First-principles data

PBEsol predicts that ZrWSi2 (zirconium tungsten silicide) (#47) has a V/N of 15.8 Å3/atom. r2SCAN predicts that GeMgO2 (#11) has a V/N of 13.6 Å3/atom.